Computed values

In at an Nb site in a-NbN, sample mean, one value per site by PBEsol on r2SCAN geometries (remark: not checked against measurements; a learned potential made the glass; some hops end in hardly any well; sites were chosen for an easy hop of the host's atom) => barrier to hop into a neighbouring Nb vacancy 0.51 eV